Computed values

According to HSE06+D3, AgAlCs4Ge2Se8 [C2] has a magnetic moment of 0.00 μB/atom.